First-principles data

ordered W0.75Mo0.25O3 (space group No. 25), +1.6% biaxial strain in the (001) plane, other dimensions held
functional: DFT (PBEsol)
remark: without LO-TO splitting
top optical phonon: 962 cm-1

MoSSe, nanosheet, +2% biaxial strain in its plane
functional: DFT (PBE)
energy relative to the unstrained cell: 11.11 meV/atom
mean in-plane stress, positive in tension: 2.799 N/m